MgCd₃SeTe₃ [R3m]; PET-OMAD-S (machine-learned potential); lowest zone-center optical phonon frequency (negative if imaginary): 24.08 cm-1
Mn₂FeIr₂CoAl₂ [P4̄m2]; vdW-DF-cx (remark: doubtful: it includes the strain energy of another functional's geometry); formation energy per atom: -0.39 eV per atom
OsReO6, sheet, +3.2% biaxial strain in its plane; PBEsol (remark: doubtful); E_vac − EF: 6.19 eV
beta-silver gallium oxide, biaxially strained by +1% in the (100) plane, cell otherwise fixed; PBEsol (remark: doubtful: the gap is so narrow that the bands may be inverted); hole effective mass (harmonic mean over directions): 6.121 m0
Cr-Pd compound CrPd₃ [I4/mmm]; PBEsol; lattice parameter a: 3.845 Å; lattice parameter c: 15.27 Å; volumetric mass density: 10.93 g/cm^3; average nearest-neighbor distance: 2.702 Å; shortest Pd–X distance (X in the first shell): 2.698 Å; longest Pd bond length in the first coordination shell: 2.720 Å
TaWS₅ (tantalum tungsten sulfide) [C2/c]; PET-OMAD-S (machine-learned potential) (remark: without LO-TO splitting); highest phonon wavenumber at q = 0 (without LO–TO splitting): 507 cm-1
EuMgBi2 [I4/mmm]; v2-sregTM; magnetic moment: 1.72 Bohr magnetons per atom
Mn3Fe [P63/mmc]; AM05; near-Fermi-level density of states (DOS, window half-width ≈ 0.2 eV): 1.214 states/eV per atom